Simulation summary

## GaN, vacancy–iron defect pair (V_{Ga}–Fe_{Ga}), charge -2, spin 3, about C1 symmetry, nucleus: Ga with 4 N at 1.93 to 1.95 Å, 3.21 Å from the atom with the most spin
HSE06 results
⁶⁹Ga quadrupole coupling constant: -4.07 MHz
electric field gradient asymmetry parameter: 0.30
spin-up minus spin-down electron count in the atom's Voronoi cell: 0.008 electrons
spin-up minus spin-down s occupation in the atom's PAW sphere: 0.002 electrons
local p-channel spin population (PAW-sphere projection): 0.004 electrons
d-orbital spin population in the atom's PAW sphere: 0.003 electrons